DFT results

r²SCAN+rVV10 run on hexagonal GaAlSe2 (P-6m2) finished: hole mass (harmonic mean over directions) = 0.388 m_e
rVV10 run on triclinic C8H8OS2 (P-1), (001)-plane biaxial strain: +1.5% (remark: doubtful) finished: hole mass (harmonic mean over directions) = 4.687 m_e
DFT (r2SCAN) run on monoclinic NbVO5 (Cc), under uniaxial strain of +2% in the [010] direction finished: hole mass (harmonic mean over directions) = 2.329 m_e, energy relative to the unstrained cell = 1.996 meV/atom, uniaxial stress, positive in tension = 3.120 GPa
DFT (r2SCAN) run on monoclinic ZnSb2O6 (C2/m), in the unit cell of ZnV2O6 (remark: doubtful) finished: hole mass (harmonic mean over directions) = 1.325 m_e
rVV10 run on NbSeSH (R3m), -3% uniaxial strain along [11-20] finished: hole mass (harmonic mean over directions) = 0.814 m_e, energy relative to the unstrained cell = 8.865 meV/atom, uniaxial stress, positive in tension = -5.960 GPa
LDA (VWN) run on rhombohedral BaCaBiBr (R-3m), -4.5% uniaxial deformation along [1-100], cell otherwise fixed finished: hole mass (harmonic mean over directions) = 1.124 m_e
rev-vdW-DF2 run on Ga4Al4Te3SeS4 (P3m1), -4.5% uniaxial strain along [11-20] (remark: doubtful) finished: hole mass (harmonic mean over directions) = 0.255 m_e
r²SCAN+D3(BJ) run on C4H20B4Cl2N2O6 (P-1), +1.6% uniaxial strain along [010] (remark: doubtful) finished: hole mass (harmonic mean over directions) = 6.797 m_e
DFT (r2SCAN) run on Cu2CdGeSeS3 (P1) finished: hole mass (harmonic mean over directions) = 0.333 m_e
MVS run on triclinic C10H14O4Pt (P-1), pressurized to 3 GPa finished: hole mass (harmonic mean over directions) = 1.549 m_e
DFT (PBEsol) run on trigonal KOsAlH6 (P312) (remark: doubtful) finished: hole mass (harmonic mean over directions) = 4.422 m_e
DFT (PBEsol) run on Li7TaO6 (R3) finished: hole mass (harmonic mean over directions) = 1.146 m_e
revTPSS run on YScGe2O7 (C2) finished: hole mass (harmonic mean over directions) = 1.784 m_e
DFT (PBEsol) run on monoclinic BaSbO3 (C2/m) (remark: doubtful) finished: hole mass (harmonic mean over directions) = 0.621 m_e
LAK run on trigonal CaBSbO5 (P3_121) (remark: doubtful) finished: hole mass (harmonic mean over directions) = 1.743 m_e
SCAN run on Ag3P11 (Cm), -4.5% biaxial strain in the (001) plane finished: hole mass (harmonic mean over directions) = 0.355 m_e